Relaxed structures from a DFT study of these cases:
- an O vacancy with added NH near the interface of amorphous HfO2 on amorphous Al2O3
- an O vacancy near the interface of amorphous HfO2 on amorphous Al2O3

They can include metastable forms and reference structures, such as a clean host or a free molecule. Learned potentials proposed many of the starting structures, and made any amorphous part.

A periodic cell (Al52HHf40NO157, charge +5, net moment 1 μB), relaxed in r2SCAN:
251
Lattice="11 0 0 0 11 0 0 0 23.3476" pbc="T T T"
Al 3.328 7.092 0.043
O 0.79 4.438 0.129
Hf 0.108 6.485 0.165
Hf 4.706 2.209 0.442
Hf 1.211 9.392 0.357
O 9.708 3.061 0.505
O 2.455 0.057 0.614
O 3.78 5.377 0.555
O 7.145 7.269 0.551
Hf 8.214 1.826 0.805
Hf 4.535 9.931 1.004
O 10.171 8.179 1.135
Hf 8.165 8.893 1.084
O 1.816 7.512 1.212
O 7.575 4.987 1.406
O 4.46 7.736 1.362
O 8.611 10.959 1.459
O 0.949 1.803 1.656
Hf 5.494 5.71 1.662
O 6.368 9.766 1.715
O 5.145 3.682 1.948
O 4.468 1.066 2.043
O 10.366 5.698 2.038
Hf 0.144 3.657 2.066
O 0.982 9.673 2.408
O 7.166 1.801 2.726
Hf 2.264 0.536 2.753
O 3.558 9.829 2.809
O 1.797 4.187 2.886
Hf 8.521 5.265 3.121
Hf 3.078 7.869 3.071
Hf 10.871 7.929 3.09
O 8.466 8.973 3.12
Hf 7.41 10.84 3.249
O 6.734 6.449 3.387
O 9.592 3.488 3.462
O 4.16 6.216 3.458
Hf 5.162 2.471 3.618
O 1.471 6.845 3.614
O 3.333 1.708 4.099
O 9.458 6.857 4.196
O 8.92 0.512 4.427
O 1.106 0.73 4.39
O 7.213 4.16 4.36
O 4.436 4.064 4.532
Hf 2.495 5.057 4.465
O 6.231 9.793 4.566
Hf 7.421 8.009 4.651
Hf 8.373 2.498 4.881
O 10.92 8.902 4.879
Hf 5.666 5.574 5.136
O 6.377 1.699 5.216
O 3.094 8.276 5.23
Hf 10.643 10.848 5.366
O 1.669 3.526 5.574
O 5.664 7.579 5.642
O 1.181 6.021 5.904
O 8.562 9.025 5.917
Hf 2.422 1.581 6.002
O 7.899 6.435 5.989
Hf 4.688 9.357 5.969
O 10.23 1.937 6.054
O 4.041 0.25 6.152
Hf 10.09 7.382 6.23
O 3.777 5.694 6.33
O 4.055 2.718 6.752
O 8.258 3.219 6.781
O 1.305 10.979 6.798
Hf 2.49 7.241 6.945
O 6.113 4.958 7.03
O 10.067 5.457 6.981
Hf 5.598 1.342 7.126
Hf 0.73 4.284 7.171
Hf 8.1 5.104 7.448
O 0.712 8.197 7.377
O 9.876 10.622 7.358
O 5.895 10.118 7.558
O 7.686 0.846 7.743
Hf 7.978 9.772 7.714
Hf 9.48 1.73 7.848
O 3.649 8.741 7.841
O 1.552 2.473 7.917
Hf 4.442 4.322 7.896
O 9.063 7.877 7.981
O 2.009 5.39 8.289
Hf 0.587 10.007 8.406
O 5.89 2.853 8.536
O 10.02 3.536 8.736
O 4.082 1.036 8.825
Hf 4.302 10.088 9.339
O 10.674 0.812 9.435
O 8.348 5.711 9.37
O 4.41 5.912 9.429
O 3.65 3.479 9.668
O 8.548 9.676 9.66
O 2.105 10.581 9.653
Hf 2.196 1.821 9.752
Hf 9.411 7.585 9.923
O 5.851 8.654 9.948
O 0.155 8.659 10.007
Hf 2.564 5.231 10.252
O 5.874 0.203 10.377
Hf 5.322 2.163 10.372
Hf 9.384 4.274 10.429
O 1.304 3.691 10.532
O 2.416 7.237 10.516
O 7.517 3.046 10.579
Hf 4.578 7.384 10.79
O 10.389 5.988 10.962
O 3.688 9.244 11.143
Hf 7.194 9.845 11.136
O 3.629 1.597 11.324
Hf 10.199 0.71 11.409
O 5.813 4.139 11.421
N 7.196 4.073 11.377
O 8.313 7.949 11.503
Hf 1.605 8.942 11.464
O 1.174 1.402 11.686
O 10.076 2.855 11.717
O 8.196 0.516 11.797
Al 0.837 3.201 12.166
O 3.543 5.676 12.192
O 5.963 6.772 12.181
O 10.908 10.024 12.209
Al 10.721 6.192 12.714
Al 2.735 1.227 12.807
Al 5.245 5.303 12.818
O 1.082 7.385 12.866
O 6.302 2.066 13.034
Al 7.463 7.395 12.97
O 0.643 4.754 13.08
O 6.915 9.192 13.052
H 6.379 3.023 13.197
O 2.096 10.381 13.186
O 8.976 6.072 13.343
Al 8.042 1.371 13.408
O 2.171 2.888 13.381
O 9.877 0.857 13.627
Al 2.607 6.587 13.589
O 4.144 0.628 13.82
O 6.568 4.606 13.901
O 3.537 8.099 13.929
Al 0.33 10.662 13.935
O 8.674 2.896 14.193
Al 8.31 4.606 14.195
Al 3.519 9.946 14.262
O 4.559 5.803 14.471
O 7.104 0.434 14.645
Al 5.519 1.341 14.658
Al 1.552 4.003 14.707
Al 6.87 9.691 14.737
O 6.828 7.299 14.755
O 0.87 1.141 14.946
Al 10.248 2.122 14.945
Al 4.93 7.553 15.019
O 2.07 5.741 15.078
O 5.162 9.432 15.238
O 10.765 9.619 15.224
O 10.842 3.805 15.358
Al 5.518 4.629 15.365
O 5.236 2.922 15.487
O 8.218 9.15 15.729
O 2.915 10.561 15.809
O 8.407 5.199 15.884
O 2.398 3.086 16.015
Al 8.217 7.332 16.003
Al 2.218 1.211 16.082
O 10.009 7.037 16.146
O 9.589 1.204 16.303
Al 9.326 10.393 16.401
Al 10.272 5.159 16.469
Al 0.085 8.426 16.5
O 5.228 0.751 16.609
O 4.412 7.327 16.691
Al 2.287 6.188 16.836
Al 4.345 10.219 16.928
O 5.95 4.94 17.037
O 1.667 7.873 17.132
Al 5.511 2.362 17.187
O 7.245 2.802 17.43
O 0.746 5.464 17.371
Al 7.707 4.619 17.462
Al 8.534 1.626 17.622
O 7.417 7.161 17.581
O 10.367 9.645 17.646
O 8.047 10.946 17.701
O 2.618 1.445 17.77
Al 2.598 3.292 17.788
O 9.586 4.336 17.949
O 3.256 5.111 17.888
Al 5.675 7.644 17.877
O 5.637 9.41 17.988
O 3.081 10.002 18.241
O 4.461 3.085 18.453
Al 4.941 4.963 18.536
Al 2.187 8.6 18.678
Al 7.019 10.127 18.826
O 1.218 3.468 18.929
Al 0.228 4.979 19.051
O 9.166 2.034 19.183
O 7.677 5.09 19.19
O 5.395 6.589 19.25
Al 10.739 10.322 19.241
Al 2.724 0.426 19.296
Al 8.059 6.898 19.365
O 0.895 0.582 19.533
O 9.777 6.841 19.538
Al 8.876 3.799 19.659
O 7.644 8.711 19.651
O 0.749 8.945 19.657
O 1.176 6.204 19.958
O 3.114 7.857 19.955
O 6.736 0.387 20.114
Al 1.032 2.244 20.199
O 2.781 1.926 20.316
O 5.387 4.395 20.286
Al 4.006 3.143 20.413
Al 0.077 7.522 20.442
O 9.474 10.728 20.377
O 10.354 4.181 20.545
Al 8.304 1.248 20.57
O 3.814 10.582 20.583
Al 2.729 6.258 20.795
O 7.899 3.029 20.95
Al 5.719 6.039 21.033
O 3.025 4.476 21.135
O 7.353 6.836 21.214
Al 4.006 8.833 21.179
Al 5.317 0.247 21.286
O 5.108 2.188 21.437
Al 7.273 8.608 21.369
O 5.697 9.31 21.6
Al 6.404 3.435 21.688
O 4.345 6.923 21.762
O 0.499 2.334 21.906
Al 9.619 10.592 22.123
O 0.16 8.058 22.153
O 8.552 0.971 22.33
Al 10.425 3.8 22.332
O 1.977 6.28 22.439
O 8.497 9.26 22.449
O 6.283 5.035 22.506
O 9.509 5.508 22.677
O 3.143 8.9 22.821
Al 2.545 4.48 22.905
O 0.158 10.896 22.885
O 5.156 0.334 23.056
Al 7.796 5.823 23.076
O 2.837 2.71 23.244
Al 1.364 1.438 23.266
O 6.641 2.643 23.325

A periodic cell (Al52HHf40NO157, charge +6), relaxed in r2SCAN:
251
Lattice="11 0 0 0 11 0 0 0 23.3476" pbc="T T T"
Al 3.336 7.085 0.044
O 0.791 4.437 0.13
Hf 0.11 6.484 0.16
Hf 4.708 2.211 0.444
Hf 1.217 9.39 0.362
O 9.715 3.06 0.511
O 2.466 0.055 0.617
O 3.786 5.37 0.561
O 7.15 7.262 0.563
Hf 8.222 1.824 0.808
Hf 4.542 9.925 0.995
O 10.179 8.181 1.134
Hf 8.171 8.885 1.081
O 1.817 7.508 1.215
O 7.575 4.982 1.42
O 4.463 7.728 1.367
O 8.61 10.957 1.467
O 0.959 1.8 1.661
Hf 5.491 5.707 1.688
O 6.372 9.76 1.71
O 4.486 1.065 2.047
O 5.149 3.679 1.962
Hf 0.154 3.653 2.059
O 10.373 5.705 2.05
O 0.998 9.663 2.418
Hf 2.3 0.538 2.745
O 7.191 1.804 2.758
O 3.574 9.826 2.808
O 1.821 4.183 2.863
Hf 8.525 5.255 3.13
Hf 3.083 7.868 3.063
Hf 10.884 7.907 3.08
O 8.455 8.963 3.122
Hf 7.409 10.824 3.242
O 6.731 6.425 3.413
O 9.603 3.479 3.46
O 4.166 6.212 3.47
Hf 5.199 2.476 3.627
O 1.484 6.839 3.613
O 3.385 1.688 4.115
O 9.452 6.861 4.2
O 8.927 0.482 4.425
O 1.149 0.731 4.385
O 7.221 4.134 4.374
Hf 2.545 5.035 4.429
O 4.477 4.064 4.561
Hf 7.408 7.992 4.638
O 6.222 9.774 4.562
Hf 8.384 2.476 4.861
O 10.916 8.891 4.878
O 6.395 1.679 5.247
Hf 5.709 5.555 5.222
O 3.11 8.271 5.234
Hf 10.677 10.849 5.325
O 1.727 3.489 5.538
O 5.67 7.57 5.68
O 1.258 5.977 5.875
O 8.543 8.99 5.927
Hf 2.47 1.57 5.998
O 10.253 1.92 6.011
O 7.864 6.379 5.977
Hf 4.702 9.35 5.968
O 4.081 0.251 6.203
Hf 10.069 7.402 6.212
O 3.829 5.668 6.411
O 4.112 2.715 6.796
O 8.269 3.183 6.789
O 1.334 10.969 6.782
O 10.091 5.45 6.865
Hf 2.511 7.213 6.926
Hf 0.76 4.274 7.097
O 6.155 4.915 7.129
Hf 5.637 1.342 7.155
O 9.898 10.596 7.335
O 0.711 8.158 7.364
Hf 8.167 5.073 7.451
O 5.907 10.109 7.583
Hf 7.985 9.759 7.715
O 7.712 0.831 7.769
Hf 9.521 1.698 7.8
O 1.603 2.466 7.893
O 3.639 8.726 7.851
Hf 4.461 4.296 7.97
O 9.039 7.848 7.987
O 1.953 5.399 8.313
Hf 0.611 9.969 8.358
O 10.161 3.52 8.566
O 5.888 2.82 8.684
O 4.058 1.028 8.869
Hf 4.286 10.064 9.324
O 10.741 0.84 9.41
O 8.592 5.632 9.379
O 4.38 5.878 9.489
O 2.103 10.567 9.638
Hf 2.131 1.753 9.714
O 3.541 3.464 9.737
O 8.579 9.694 9.668
Hf 9.44 7.585 9.921
O 5.84 8.632 9.951
O 0.164 8.693 9.997
Hf 9.867 4.293 10.324
Hf 2.496 5.247 10.259
O 5.842 0.159 10.409
Hf 5.23 2.064 10.454
O 1.07 3.786 10.524
O 2.402 7.243 10.532
O 7.606 3.449 10.644
Hf 4.547 7.391 10.806
O 10.549 6.105 10.972
O 3.672 9.25 11.145
Hf 7.195 9.81 11.12
N 7.037 4.389 11.199
O 3.537 1.538 11.334
Hf 10.167 0.665 11.37
O 5.768 4.156 11.377
O 8.269 7.899 11.455
Hf 1.592 8.942 11.47
O 8.162 0.545 11.739
O 1.117 1.417 11.687
O 10.001 2.816 11.676
Al 0.785 3.172 12.201
O 3.497 5.681 12.233
O 5.92 6.796 12.204
O 10.877 10.004 12.211
Al 2.669 1.215 12.837
Al 10.721 6.225 12.752
O 6.259 2.097 12.906
Al 5.181 5.363 12.87
O 1.083 7.405 12.912
Al 7.461 7.386 12.967
O 6.972 9.193 13.049
O 0.554 4.728 13.09
H 6.338 3.037 13.159
O 2.069 10.381 13.184
Al 8.019 1.395 13.35
O 8.961 6.086 13.325
O 2.146 2.905 13.368
O 9.851 0.862 13.594
Al 2.594 6.614 13.626
O 4.108 0.646 13.816
O 6.547 4.606 13.845
O 3.539 8.111 13.943
Al 0.294 10.656 13.932
O 8.646 2.912 14.146
Al 8.299 4.623 14.191
Al 3.505 9.953 14.263
O 4.554 5.822 14.517
O 7.07 0.476 14.582
Al 5.479 1.341 14.667
Al 1.524 3.997 14.722
Al 6.872 9.729 14.719
O 6.826 7.29 14.751
O 0.855 1.144 14.918
Al 10.214 2.121 14.93
Al 4.939 7.582 15.041
O 2.043 5.732 15.079
O 5.168 9.46 15.212
O 10.743 9.621 15.228
O 10.814 3.792 15.366
Al 5.54 4.642 15.37
O 5.255 2.936 15.462
O 8.195 9.175 15.729
O 2.901 10.558 15.808
O 8.38 5.189 15.877
O 2.383 3.075 16.011
Al 8.2 7.356 16.009
Al 2.191 1.202 16.086
O 9.988 7.039 16.135
O 9.566 1.208 16.287
Al 9.315 10.398 16.416
Al 10.243 5.153 16.474
Al 0.07 8.426 16.505
O 5.207 0.767 16.574
O 4.426 7.378 16.707
Al 2.248 6.178 16.844
Al 4.338 10.224 16.931
O 5.945 4.944 17.042
O 1.655 7.869 17.129
Al 5.505 2.373 17.177
O 7.235 2.803 17.431
O 0.715 5.462 17.373
Al 7.697 4.62 17.475
Al 8.533 1.639 17.627
O 7.416 7.168 17.587
O 10.358 9.646 17.65
O 8.044 10.959 17.706
O 2.605 1.438 17.767
Al 2.593 3.285 17.789
O 9.559 4.326 17.943
O 3.245 5.116 17.873
Al 5.681 7.67 17.901
O 5.642 9.44 17.991
O 3.078 10.001 18.239
O 4.449 3.089 18.437
Al 4.927 4.974 18.535
Al 2.188 8.596 18.677
Al 7.025 10.139 18.839
O 1.211 3.47 18.926
Al 0.222 4.983 19.063
O 9.167 2.036 19.188
O 7.672 5.094 19.201
Al 10.739 10.321 19.247
Al 2.721 0.423 19.301
O 5.391 6.594 19.253
Al 8.063 6.898 19.374
O 0.893 0.582 19.537
O 9.784 6.831 19.532
Al 8.871 3.801 19.666
O 7.642 8.713 19.651
O 0.749 8.943 19.652
O 1.183 6.206 19.955
O 3.115 7.859 19.957
O 6.739 0.392 20.125
Al 1.031 2.246 20.199
O 2.782 1.929 20.308
O 5.381 4.394 20.278
Al 4.005 3.146 20.419
Al 0.08 7.522 20.44
O 9.473 10.727 20.38
O 10.351 4.185 20.546
Al 8.309 1.249 20.578
O 3.814 10.583 20.585
Al 2.733 6.259 20.799
O 7.902 3.027 20.958
Al 5.723 6.036 21.033
O 3.022 4.475 21.137
O 7.355 6.84 21.216
Al 4.006 8.833 21.181
Al 5.316 0.249 21.289
O 5.106 2.191 21.444
Al 7.272 8.61 21.372
O 5.696 9.312 21.606
Al 6.406 3.432 21.692
O 4.347 6.92 21.764
O 0.499 2.335 21.906
Al 9.626 10.59 22.125
O 0.161 8.056 22.151
O 8.564 0.972 22.337
Al 10.425 3.798 22.333
O 1.98 6.279 22.442
O 8.499 9.26 22.45
O 6.29 5.03 22.5
O 9.509 5.503 22.684
O 3.147 8.896 22.826
Al 2.547 4.478 22.908
O 0.165 10.894 22.889
O 5.16 0.337 23.058
Al 7.796 5.816 23.087
O 2.838 2.707 23.246
Al 1.367 1.436 23.266
O 6.645 2.641 23.334

A periodic cell (Al52HHf40NO157, charge +4), relaxed in r2SCAN:
251
Lattice="11 0 0 0 11 0 0 0 23.3476" pbc="T T T"
Al 3.327 7.091 0.038
O 0.778 4.441 0.14
Hf 0.102 6.486 0.176
Hf 1.197 9.394 0.364
Hf 4.691 2.218 0.451
O 9.694 3.064 0.52
O 2.443 0.061 0.617
O 3.779 5.374 0.553
O 7.142 7.227 0.609
Hf 8.194 1.831 0.811
Hf 4.523 9.931 1.002
O 10.155 8.182 1.133
Hf 8.143 8.88 1.062
O 1.799 7.51 1.215
O 4.443 7.735 1.368
O 7.56 4.939 1.456
O 8.599 10.955 1.453
O 0.943 1.809 1.67
Hf 5.465 5.712 1.713
O 6.357 9.758 1.708
O 5.127 3.68 1.966
O 10.345 5.696 2.05
O 4.456 1.066 2.052
Hf 0.134 3.662 2.08
O 0.973 9.673 2.412
O 7.157 1.786 2.733
Hf 2.277 0.549 2.758
O 3.549 9.83 2.812
O 1.784 4.199 2.902
Hf 3.058 7.872 3.083
Hf 10.851 7.933 3.088
O 8.459 8.954 3.107
Hf 8.511 5.249 3.165
Hf 7.414 10.823 3.246
O 6.718 6.425 3.411
O 9.592 3.478 3.486
O 4.144 6.217 3.459
Hf 5.175 2.475 3.642
O 1.451 6.851 3.62
O 3.338 1.73 4.103
O 9.458 6.858 4.211
O 8.927 0.49 4.428
O 1.131 0.728 4.402
O 7.198 4.119 4.367
O 4.454 4.076 4.546
Hf 2.51 5.053 4.479
Hf 7.419 7.99 4.645
O 6.233 9.77 4.556
Hf 8.361 2.471 4.899
O 10.922 8.908 4.88
O 6.385 1.675 5.236
Hf 5.69 5.566 5.211
O 3.102 8.251 5.241
Hf 10.663 10.856 5.37
O 1.686 3.516 5.582
O 5.668 7.575 5.668
O 1.218 6.017 5.912
O 7.843 6.356 5.944
O 8.563 8.977 5.919
Hf 2.452 1.58 6.02
Hf 4.685 9.352 5.97
O 4.058 0.243 6.123
O 10.236 1.919 6.062
Hf 10.131 7.389 6.233
O 3.808 5.669 6.377
O 4.089 2.712 6.759
O 8.256 3.195 6.796
O 1.321 10.983 6.814
O 10.073 5.438 6.902
Hf 2.526 7.206 6.986
O 6.143 4.916 7.09
Hf 5.606 1.313 7.174
Hf 0.736 4.274 7.174
O 0.738 8.185 7.378
O 9.888 10.589 7.35
Hf 8.134 5.088 7.451
O 5.902 10.098 7.555
O 7.703 0.814 7.732
Hf 7.985 9.746 7.702
O 3.65 8.748 7.845
Hf 9.486 1.713 7.854
O 1.595 2.479 7.924
Hf 4.492 4.266 7.961
O 9.088 7.831 7.966
O 1.966 5.403 8.314
Hf 0.607 9.991 8.411
O 5.891 2.783 8.598
O 10.063 3.539 8.687
O 4.027 0.984 8.771
O 10.676 0.786 9.416
O 8.392 5.714 9.366
O 4.383 5.932 9.401
Hf 4.304 10.081 9.354
O 8.538 9.619 9.636
Hf 2.271 1.814 9.741
O 3.691 3.483 9.732
O 2.103 10.547 9.693
Hf 9.413 7.57 9.933
O 5.856 8.632 9.949
O 0.155 8.654 10.015
O 5.898 0.189 10.331
Hf 2.565 5.232 10.257
Hf 9.415 4.255 10.409
Hf 5.438 2.182 10.539
O 7.642 3.084 10.467
O 1.322 3.681 10.527
O 2.419 7.243 10.518
Hf 4.584 7.371 10.802
O 10.395 5.997 10.986
Hf 7.197 9.824 11.123
O 3.708 9.233 11.171
O 3.678 1.57 11.329
O 5.906 4.282 11.318
Hf 10.253 0.688 11.389
N 7.329 4.019 11.483
O 8.313 7.947 11.518
Hf 1.622 8.931 11.473
O 8.269 0.46 11.727
O 1.222 1.383 11.663
O 10.116 2.819 11.7
Al 0.861 3.183 12.157
O 3.572 5.676 12.169
O 5.956 6.813 12.232
O 10.944 10.011 12.228
H 7.253 3.419 12.316
O 6.342 2 12.631
Al 10.732 6.184 12.731
Al 2.73 1.194 12.785
Al 5.295 5.281 12.798
O 1.111 7.365 12.874
Al 7.469 7.422 12.999
O 0.647 4.729 13.079
O 6.934 9.231 13.073
O 2.113 10.382 13.248
Al 8.053 1.384 13.287
O 2.179 2.862 13.388
O 8.987 6.085 13.381
O 9.874 0.848 13.612
Al 2.652 6.579 13.596
O 4.186 0.62 13.733
O 6.558 4.567 13.931
O 3.567 8.104 13.939
Al 0.332 10.66 13.953
O 8.672 2.905 14.11
Al 5.578 1.554 14.155
Al 8.298 4.616 14.223
Al 3.582 9.973 14.299
O 4.541 5.742 14.448
O 7.029 0.563 14.576
Al 1.532 4.017 14.698
Al 6.835 9.811 14.732
O 6.825 7.275 14.761
Al 10.22 2.126 14.923
O 0.852 1.147 14.966
Al 4.948 7.525 15.005
O 2.058 5.751 15.069
O 10.757 9.619 15.236
Al 5.458 4.509 15.345
O 5.175 9.446 15.272
O 10.823 3.804 15.36
O 5.242 2.734 15.487
O 8.174 9.21 15.714
O 3.056 10.717 15.828
O 8.416 5.17 15.902
O 2.406 3.131 16.011
Al 8.186 7.382 16.002
Al 2.203 1.276 16.088
O 9.966 7.063 16.166
O 9.56 1.221 16.285
Al 9.315 10.409 16.424
Al 10.258 5.17 16.48
Al 0.065 8.429 16.516
O 4.33 7.234 16.639
Al 2.32 6.216 16.823
O 5.893 4.89 17.006
O 1.646 7.886 17.14
Al 4.321 10.25 17.068
Al 5.536 2.286 17.257
O 7.254 2.833 17.433
O 0.749 5.486 17.354
O 5.371 0.609 17.45
Al 7.669 4.655 17.465
Al 8.524 1.64 17.625
O 7.363 7.111 17.551
O 10.364 9.658 17.654
O 8.054 10.956 17.706
O 2.562 1.488 17.778
Al 2.575 3.325 17.799
Al 5.6 7.534 17.836
O 3.22 5.118 17.915
O 9.599 4.379 17.987
O 5.516 9.246 18.013
O 2.962 10.017 18.25
O 4.431 3.102 18.46
Al 4.907 4.916 18.54
Al 2.123 8.599 18.707
Al 6.818 10.235 18.709
O 1.193 3.483 18.94
Al 0.207 4.986 19.036
O 9.159 2.047 19.185
O 7.649 5.111 19.192
O 5.328 6.536 19.231
Al 2.692 0.452 19.297
Al 8.008 6.962 19.349
Al 10.705 10.336 19.257
O 0.861 0.599 19.543
O 9.722 6.902 19.542
O 7.575 8.81 19.551
Al 8.854 3.819 19.663
O 0.703 8.957 19.691
O 1.133 6.218 19.965
O 3.08 7.865 19.963
O 6.71 0.395 20.14
Al 0.999 2.259 20.206
O 2.749 1.936 20.332
O 5.372 4.381 20.31
Al 3.983 3.143 20.423
O 9.462 10.748 20.404
Al 0.029 7.531 20.459
Al 8.282 1.243 20.563
O 10.332 4.193 20.561
O 3.791 10.591 20.574
Al 2.704 6.26 20.789
O 7.877 3.026 20.942
Al 5.72 6.051 21.021
O 2.997 4.479 21.134
O 7.296 6.927 21.137
Al 3.987 8.842 21.174
Al 5.29 0.26 21.291
Al 7.248 8.697 21.268
O 5.076 2.195 21.462
O 5.664 9.334 21.617
Al 6.387 3.443 21.681
O 4.33 6.922 21.755
O 0.479 2.34 21.92
Al 9.592 10.607 22.144
O 0.143 8.056 22.17
O 8.528 0.988 22.339
Al 10.408 3.803 22.341
O 1.966 6.281 22.443
O 8.458 9.268 22.431
O 6.325 5.053 22.48
O 9.491 5.51 22.697
O 3.128 8.902 22.825
Al 2.531 4.484 22.906
O 0.136 10.9 22.906
O 5.139 0.344 23.067
Al 7.799 5.775 23.168
Al 1.348 1.443 23.276
O 2.82 2.716 23.256
O 6.623 2.661 23.331
